clean TiN(100) surface, reaction [C4H9S]* + Si2Cl6 → Cl* + [C4H9S]Si(SiCl3)Cl2 at a full inhibitor layer of butanethiol (bound by BuSH → C4H9S* + ½ H2; 5.6 per nm²), less one molecule per cell,, supercell area 1.78 nm², p_gas = 10 Pa | transition-state theory on rev-vdW-DF2//r²SCAN+rVV10 (remark: not checked against measurements; other bonds change too; the reference layer relaxed to a lower form; with estimated vibrations) | lg(k_rev/s⁻¹), T = 400 °C: 1.4
clean tungsten (110) surface, reaction Y(MeCp)3 → C18H20Y* + H* (by C-H scission; Y(MeCp)3 = tris(methylcyclopentadienyl)yttrium), supercell area 1.13 nm², p_gas = 10 Pa | transition-state theory on rev-vdW-DF2//r²SCAN+rVV10 (remark: this method missed its lab check on sticking probabilities; crowded by its periodic images) | lg(k_rev/s⁻¹), T = 250 °C: 0.9 | log10 of the fraction of impinging molecules that react at 250 °C: 0.0
clean copper (111) surface, reaction Ru(EtCp)(dmpd) → C14H19Ru* + H* (by C-H scission; Ru(EtCp)(dmpd) = (2,4-dimethylpentadienyl)(ethylcyclopentadienyl)ruthenium) at a full inhibitor layer of butanethiol (bound by BuSH → C4H9S* + ½ H2; 6.1 per nm²), less one molecule per cell,, supercell area 1.48 nm², p_gas = 10 Pa | transition-state theory on r²SCAN+rVV10 (remark: not checked against measurements; a product has no bond to the surface, and might desorb; an unconfirmed saddle; with estimated vibrations) | lg(k_rev/s⁻¹), T = 250 °C: -6.1
clean ruthenium (0001) surface, reaction C7H18NSi* → CH2* + C6H16NSi* at a full inhibitor layer of (diethylamino)trimethylsilane (bound by SiMe3(NEt2) → SiC7H18N* + ½ H2; 1.9 per nm²), 1.57 nm² supercell | transition-state theory on r²SCAN+rVV10 (remark: this method missed its lab check on layers' densities and losses; the products may lie far above their lowest places; with estimated vibrations) | lg(k_rev/s⁻¹), T = 250 °C: 8.4